Pt(111) (clean surface), ordered monolayer of the alkyne C6H10 (R-C≡CH → RCC* + ½ H2, R = butyl), 3.75 molecules per nm², 1 per cell / rev-vdW-DF2 (remark: this kind of calculation missed its lab check) / monolayer thickness (from the uncoated surface's top atom to the molecules', not counting H) 5.1 Å
amorphous In-Ga-Zn oxide (In:Ga:Zn = 1:3:2), Zn atom (neighbours O at 1.97, 2.02 and 2.12 Å; H at 1.61 Å; nearest metal Ga at 2.86 Å; 1.61 Å from the defect) at an O vacancy holding two H (charge 0; as two H on metals; the missing O was bonded to 1 Ga and 3 Zn; nearest metals Zn at 1.7 Å, Zn at 2.0 Å, Ga at 2.3 Å, Zn at 2.9 Å and Ga at 3.2 Å) / r2SCAN meta-GGA (remark: such values missed their lab check; a learned potential made the glass; the sign means little, as η is near 1) / quadrupole coupling C_Q of ⁶⁷Zn -21.8 MHz / field-gradient asymmetry η 0.96
c-Ge (Fd-3m) at a substitutional Ti doping level of 3.4×10²⁰ cm⁻³ (atomic fraction 0.781%), periodic array of neutral dopants, at the undoped r2SCAN lattice / r2SCAN meta-GGA / mean linear lattice strain if the cell were freed 0.083 % / linear lattice strain per dopant density 2.44 Å³
α-quartz SiO2, silicon-site silver, charge +1, spin 1, about C1 symmetry / r2SCAN on HSE06 geometries (remark: a lower, rearranged state exists; may be spin-contaminated) / net spin on all the Ag atoms 0.06 electrons / net spin on all the O atoms 1.96 electrons / net spin on all the Si atoms -0.02 electrons
(2×2)-O_hcp/Ru(0001) at θ_O = 0.25, surface O atom (bonded to 2 Ru, and to Mo of the adsorbate; 0.5 Å above the adsorbate-free surface's top heavy atom) beside intact adsorbed Mo(C6H6)2, coverage 0.99 per nm² / RPBE ΔSCF on r2SCAN+rVV10 geometries (remark: its lab check passed, but had no case like this; partly dissociated, with a bond stretched by over 18%; at best metastable, as a reacted form is lower; a bond of the surface opens) / core-level O 1s binding energy (from the Fermi level, calibrated to one measured line) 530.27 eV
bare, unpassivated (111) Cu2O, C atom (bonded to 3 H and O) of intact adsorbed MeOH, coverage 0.81 per nm² / HSE06 ΔSCF on r2SCAN+rVV10 geometries (remark: not checked against measurements; another termination may be more stable; the surface is metastable, as it has a lower form; includes a rearrangement of the slab; less sure, as electrons probably drifted into a level that the hole pulls down) / core-level C 1s binding-energy shift (relative to C bonded to 3 H and O in gaseous MeOH) -0.40 eV
complex of added fluorine and a trivalent carbon center (back-bonded to three Si) near the interface in Al2O3-covered 4H-SiC(0001), 1.0 Å into the 4H-SiC from interface 2, the C face, (000-1), of 4H-SiC against Al2O3 / r2SCAN meta-GGA (remark: one site in one model; a metastable level in HSE06; a lower structure may be missing; the passivant doesn't stay bonded at the defect; the defect moves or rebonds away from this site; involves a charge that breaks a bond of the interface's own; the carrier is trapped on other atoms nearby; its depth differs with its charge; the same calculation in HSE06 missed its lab check) / transition level above valence band of 4H-SiC (-1/-2) 0.64 eV
reaction Co(CH3CH(CH2)NC(CH3)NCH(CH3)CH3)* → Co* + CH3CH(CH2)NC(CH3)NCH(CH3)CH3* on Co/Si-terminated CoSi(100) precovered with 15.4 Si per nm², 1.56 nm² cell / harmonic transition-state theory on RPBE//rev-vdW-DF2 (remark: the surface itself rearranges; the layer rearranges into a lower form than its reference; an adsorbed state may be short-lived; the layer is metastable) / log10 of the backward rate constant in s⁻¹ (300 °C, per site at unit coverages) -2.8
hydroxyl-covered anatase TiO2(001) with a terminal OH density of 4.7 × 10¹⁴ cm⁻², Ti atom (in ClHOTi; bonded to O and Cl, and to 2 O of the surface) of the adsorbed product of the step (O)2TiCl2* + H2O → (O)2TiCl(OH)* + HCl (earlier: TiCl4 binds at O-H and loses Cl as HCl, then the grafted group loses Cl as HCl to another O-H), coverage 0.78 per nm² / PBEsol ΔSCF on r2SCAN+rVV10 geometries (remark: not checked against measurements; the real surface's full reconstruction is left out; the product may have lower forms; less sure for a transition metal in a compound) / core-level Ti 2p3/2 binding-energy shift (relative to Ti bonded to 4 Cl in gaseous TiCl4) -1.91 eV
V_N–2F complex near the Si2N2O/Si(001) interface, 0.2 Å into the Si from interface 1 / r2SCAN meta-GGA (remark: one site in one model; not checked against measurements) / passivation reaction energy (negative if exothermic) exchanging atoms with F2 molecules (Fermi level at mid-gap of Si) -9.17 eV / passivation reaction energy (negative if exothermic) from 2 HF, releasing H2 (Fermi level at mid-gap of Si) -3.54 eV
HfO2(-111) (monoclinic, hydroxylated, terminal OH 2.3/nm², bridging OH 2.3/nm²), band of the Hf-O stretch of O bonded to Hf and Si (mixed with the antisymmetric Hf-O stretch of O bonded to three Hf and Si; one mode per cell) at the reacting site after the step O-H* + Si2Cl6 → O-Si(SiCl3)Cl2* + HCl (SiCl3 = trichlorosilyl), 1.3 nm² cell / r2SCAN+rVV10 (remark: the product may have lower forms) / mean length of the stretching bonds 2.049 Å / Cartesian force constant between the bond's two atoms (along the bond) 9.8 eV/Å² / share of the named motion in the band 56 %
CdTe (F-43m) with Li on 6.25% of the Cd sites (9.0×10²⁰ cm⁻³), periodic array of neutral dopants, at the undoped r2SCAN+rVV10 lattice, no spin-orbit coupling / r2SCAN meta-GGA (remark: not checked against measurements) / band velocity relative to the undoped band's (corrected for the array's band folding, at the Fermi surface) 0.95 / spectral weight kept by the unfolded band (at the Fermi surface) 96 % / share of the band on Li (at the Fermi surface) 0.5 % / share of the band on the replaced atom before doping (at the Fermi surface) 1.0 %